Crystal; Symmetry; System; Method; Remark; Defect formation energy with E_F halfway between the VBM and CBM [eV]
monoclinic TiGe2O6; C2/c; Al_Ge, growth conditions giving the lowest defect formation energy; r²SCAN with HSE06 band edges; -; 1.06
monoclinic Sr6Y2Ga4O15; C2; Mn_Ga, Wyckoff 4c, x = 0.01, y = 0.51, z = 0.23, in the chemical potential limit that most favors the defect; r²SCAN with HSE06 band edges; further charges may be stable; 1.00